Simulation summary

formula, space group, system, theory, remark, result
Si2N2O, Cmc21, "N on O's site next to N on O's site, charge 0, atom: N with 1 N at 1.57 Å and 2 Si at 1.75 to 1.76 Å, part of the defect", HSE06 ΔSCF on r²SCAN geometries, such values missed their lab check, core-level N 1s binding-energy shift (relative to the perfect crystal) 0.68 eV
α-cristobalite SiO2(101) with 4.9 Q³ silanols/nm², -, "N atom (in C4H12NO3Si; bonded to 2 C and Si; accepting an H bond from O) of the adsorbed product of the step O-SiMe2(NMe2)* + O3 → O-SiMe2(NMeCH2-OOOH)* (earlier: SiMe2(NMe2)2 binds at O-H and loses NMe2 as HNMe2), coverage 0.61 per nm²", r²SCAN ΔSCF on r²SCAN+rVV10 geometries, not checked against measurements; the product may have lower forms, core-level N 1s binding-energy shift (relative to N bonded to 2 C and Si in gaseous SiMe2(NMe2)2) 1.09 eV; initial-state part of the N 1s shift (relative to N bonded to 2 C and Si in gaseous SiMe2(NMe2)2) 1.84 eV; final-state (screening) part of the N 1s shift (relative to N bonded to 2 C and Si in gaseous SiMe2(NMe2)2) -0.75 eV
beta-Si3N4, P63/m, "P on Si's site, charge -1, atom: N with 2 Si at 1.74 Å and 1 P at 1.77 Å, 1.7 Å from the defect", HSE06 ΔSCF on r²SCAN geometries, such values missed their lab check, core-level N 1s binding-energy shift (relative to the same site in the perfect crystal) -0.53 eV; core-level N 1s binding-energy shift (relative to the mean over N's sites in the perfect crystal) -0.43 eV
Si3N4 on polar GaN surfaces, -, N atom (bonded to 3 Si at 1.63 to 1.80 Å; 3.8 Å from the defect's centre; 4.1 Å into the amorphous Si3N4 from the interface at the Ga face (0001) of GaN) at an N vacancy (charge -1; 5.5 Å into the amorphous Si3N4 from the interface at the Ga face (0001) of GaN) in a stack, HSE06 ΔSCF, atoms' shifts narrowly missed their lab check; one small model of the interface; includes a wider rearrangement of the stack; atoms move off their sites; a bond of the stack has broken; includes this model's interface dipole, core-level N 1s binding-energy shift (relative to the mean line inside the GaN without the defect) -1.18 eV
"HfO2(-111) (monoclinic, hydroxylated, 2.3 terminal OH nm⁻² + 2.3 bridging OH nm⁻²)", -, "N atom (bonded to 2 C) of intact adsorbed 1,2,4-triazole, coverage 0.76 per nm²", HSE06 ΔSCF on r²SCAN+rVV10 geometries, not checked against measurements, core-level N 1s binding-energy shift (relative to N bonded to 2 C in gaseous triazole) -0.60 eV
amorphous HfO2 between TiN(001) electrodes, -, N atom (bonded to 6 Ti at 2.09 to 2.15 Å; 3.0 Å from the defect's centre; 2.1 Å into the electrode from the electrode's outer plane) at an N vacancy (4.2 Å into the electrode from the electrode's outer plane) in a stack, r²SCAN ΔSCF, "atoms' shifts narrowly missed their lab check; one small model of the interface; the stack has a lower, rebuilt form", core-level N 1s binding-energy shift (relative to the same atom without the defect) 0.06 eV
bare Ru(0001), -, "N atom (bonded to 3 C, and to Ru of the surface) of intact adsorbed NMe3, coverage 0.99 per nm²", PBEsol ΔSCF on r²SCAN+rVV10 geometries, not checked against measurements, "core-level N 1s binding-energy shift (relative to N bonded to 3 C in gaseous NMe3, after adding the adsorbate-free surface's work function) 0.47 eV"
clean Mo(110) surface, -, "N atom (in C6H18N3Ti; bonded to 2 C and Ti, and to Mo of the surface; one of 2 alike) of the adsorbed product of the step Ti(NMe2)4 → Ti(NMe2)3* + NMe2*, coverage 0.89 per nm²", PBEsol ΔSCF on r²SCAN+rVV10 geometries, not checked against measurements; the product may have lower forms, "core-level N 1s binding-energy shift (relative to N bonded to 2 C and Ti in gaseous Ti(NMe2)4, after adding the adsorbate-free surface's work function) 0.44 eV"
wurtzite GaN, P63mc, "Sn on Ga's site next to a vacancy of Ga, charge -2, atom: N with 2 Ga at 1.87 Å and 1 Sn at 1.96 Å, 2.0 Å from the defect", PBEsol ΔSCF on r²SCAN geometries, such values missed their lab check, core-level N 1s binding-energy shift (relative to the perfect crystal) -1.59 eV
pristine AlN(10-10), -, "N atom (in C6H18HfN3; bonded to 2 C and Hf, and to Al of the surface; one of 2 alike) of the adsorbed product of the step Hf(NMe2)4 → Hf(NMe2)3* + NMe2*, coverage 1.08 per nm²", HSE06 ΔSCF on r²SCAN+rVV10 geometries, not checked against measurements; the product may have lower forms, core-level N 1s binding-energy shift (relative to N bonded to 2 C and Hf in gaseous Hf(NMe2)4) 0.68 eV
F/a-Al2O3 at 7.2 F atoms nm⁻², -, "N atom (bonded to 2 H and C, and to Al of the surface) of intact adsorbed aniline, coverage 0.90 per nm²", PBEsol ΔSCF on r²SCAN+rVV10 geometries, "not checked against measurements; one small patch, and a learned potential made the glass; the surface is metastable, as it has a lower form; a bond of the surface opens", core-level N 1s binding-energy shift (relative to N bonded to 2 H and C in gaseous aniline) 1.90 eV
adsorbate-free CoSi2(111) cut to expose an intact Si-Co-Si sandwich layer, -, "N atom (bonded to H, and to 3 Si of the surface) of intact adsorbed NH, coverage 0.91 per nm²", PBEsol ΔSCF on r²SCAN+rVV10 geometries, not checked against measurements; a bond of the surface opens, "core-level N 1s binding-energy shift (relative to N bonded to 3 H in gaseous NH3, after adding the adsorbate-free surface's work function) -1.99 eV"